Simulation summary

Calculations on a Ga atom (bonded to 6 O at 1.89 to 2.12 Å) in amorphous ternary oxide containing gallium and zinc in a mole ratio of 5 to 1 (melt-quench model no. 8, without defects) with LAK on r²SCAN geometries (remark: such values missed their lab check; a learned potential made the glass; the sign means little, as η is near 1) yield a ⁷¹Ga quadrupole coupling C_Q (eQV_zz/h) of -16.7 MHz.
Calculations on a Ga atom (with a share of the trapped electrons; neighbours O at 1.88, 1.98 and 2.03 Å; nearest metal Ga at 2.43 Å; 1.42 Å from the defect) at an O vacancy (charge 0; the missing O was bonded to 2 Ga and 1 Zn; nearest metals Ga at 1.4 Å, Ga at 1.7 Å, Zn at 2.3 Å, Ga at 3.1 Å and Ga at 3.1 Å) in amorphous ternary oxide containing gallium and zinc in a mole ratio of 2 to 1 with LAK on r²SCAN geometries (remark: such values missed their lab check; a learned potential made the glass) yield a ⁷¹Ga quadrupole coupling C_Q (eQV_zz/h) of -33.4 MHz and an electric-field-gradient (EFG) asymmetry η of 0.60.
Calculations on a Ga atom (bonded to 5 O at 1.85 to 2.14 Å) in amorphous In-Ga-Zn oxide (In:Ga:Zn = 2:3:1) (defect-free, quenched sample 3) with r²SCAN with semicore states (remark: such values missed their lab check; a learned potential made the glass) yield a ⁷¹Ga quadrupole coupling C_Q (eQV_zz/h) of -16.3 MHz.
With LAK on r²SCAN geometries, we obtain for a Ga atom (bonded to 4 O; 3.27 Å from the defect) at an O vacancy (charge +2; the missing O was bonded to 3 Ga; nearest metals Ga at 1.6 Å, Ga at 2.5 Å, Ga at 2.7 Å, Ga at 3.2 Å and Ga at 3.3 Å) in amorphous Ga2O3 (remark: such values missed their lab check; a learned potential made the glass) a ⁷¹Ga quadrupole coupling C_Q (eQV_zz/h) of -14.2 MHz.
With HSE06 on r²SCAN geometries, we obtain for a Ga atom (bonded to 4 O; 2.96 Å from the defect) at interstitial H (charge -1; as a hydroxyl; nearest metals Ga at 2.3 Å, Ga at 2.4 Å, Ga at 2.6 Å, Ga at 3.0 Å and In at 3.3 Å) in amorphous In-Ga oxide (In:Ga = 1:2) (remark: such values missed their lab check; a learned potential made the glass; metals trap two of the electrons, and in HSE06 such forms are almost never as stable as charge +1) a ⁷¹Ga quadrupole coupling C_Q (eQV_zz/h) of -12.5 MHz.
With r²SCAN with semicore states, we obtain for a Ga atom (bonded to 4 O at 1.85 to 1.93 Å) in amorphous indium gallium zinc oxide with an atomic ratio of In:Ga:Zn = 1:4:1 (melt-quench model no. 8, without defects) (remark: such values missed their lab check; a learned potential made the glass) a ⁷¹Ga quadrupole coupling C_Q (eQV_zz/h) of 15.1 MHz.
With LAK on r²SCAN geometries, we obtain for a Ga atom (bonded to 4 O at 1.81 to 1.87 Å) (the highest in coupling of 3 such) in amorphous Ga-Zn oxide (Ga:Zn = 1:1) (defect-free, quenched sample 8) (remark: such values missed their lab check; a learned potential made the glass) a ⁷¹Ga quadrupole coupling C_Q (eQV_zz/h) of 14.7 MHz.
With LAK on r²SCAN geometries, we obtain for a Ga atom (bonded to 4 O at 1.81 to 1.88 Å) in amorphous ternary oxide containing indium and gallium in a mole ratio of 1 to 1 (melt-quench model no. 6, without defects) (remark: such values missed their lab check; a learned potential made the glass) a ⁷¹Ga quadrupole coupling C_Q (eQV_zz/h) of -14.2 MHz.
Calculations on a Ga atom (bonded to 4 O; 3.05 Å from the defect) at an O vacancy holding one H (charge +1; as H on metal; the missing O was bonded to 3 Ga; nearest metals Ga at 1.8 Å, Ga at 2.0 Å, Ga at 2.1 Å, Ga at 3.1 Å and Ga at 3.6 Å) in amorphous In-Ga oxide (In:Ga = 1:5) with HSE06 on r²SCAN geometries (remark: such values missed their lab check; a learned potential made the glass) yield a ⁷¹Ga quadrupole coupling C_Q (eQV_zz/h) of -15.3 MHz.
With r²SCAN with semicore states, we obtain for a Ga atom (bonded to 5 O at 1.82 to 2.28 Å) in amorphous indium gallium zinc oxide with an atomic ratio of In:Ga:Zn = 1:2:1 (melt-quench model no. 6, without defects) (remark: such values missed their lab check; a learned potential made the glass; the sign means little, as η is near 1) a ⁷¹Ga quadrupole coupling C_Q (eQV_zz/h) of -27.6 MHz.
Calculations on a Ga atom (bonded to 4 O; 2.94 Å from the defect) at an O vacancy holding one H (charge -1; as H on metal; the missing O was bonded to 4 In; nearest metals In at 2.1 Å, In at 2.2 Å, In at 2.3 Å, In at 2.4 Å and Ga at 2.7 Å) in amorphous In-Ga oxide (In:Ga = 2:1) with HSE06 on r²SCAN geometries (remark: such values missed their lab check; a learned potential made the glass; it may ionize in a larger cell; metals trap two of the electrons, and in HSE06 such forms are almost never as stable as charge +1) yield a ⁷¹Ga quadrupole coupling C_Q (eQV_zz/h) of 21.6 MHz.
Calculations on a Ga atom (bonded to 4 O; 3.19 Å from the defect) at an O vacancy holding one H (charge -1; as H on metal; the missing O was bonded to 2 Ga and 1 Zn; nearest metals Ga at 1.5 Å, Ga at 1.5 Å, Zn at 2.0 Å, Zn at 3.8 Å and In at 3.8 Å) in amorphous InGaZnO$_4$ (a-InGaZnO$_4$) with HSE06 on r²SCAN geometries (remark: such values missed their lab check; a learned potential made the glass; metals trap two of the electrons, and in HSE06 such forms are almost never as stable as charge +1) yield a ⁷¹Ga quadrupole coupling C_Q (eQV_zz/h) of 13.5 MHz.